{"formula": "ZrPdIn5", "sg": "P4/mmm, tetragonal", "xc": "LDA", "electronic density of states near the Fermi level (within about 0.2 eV) [states/eV per atom]": 0.410}
{"formula": "Ba3TaNbO8", "sg": "R3m, rhombohedral", "xc": "HISS", "theoretical bandgap energy [eV]": 6.88}
{"formula": "Al2PAs", "sg": "Pmc21, orthorhombic", "xc": "PET-OMAD-S (machine-learned potential)", "mean atomic volume [A^3/atom]": 21.6}
{"formula": "Si2GeSn", "sg": "Cm, monoclinic", "case": "-1% [010] uniaxial strain", "xc": "HSE06", "theoretical bandgap energy [eV]": 0.39}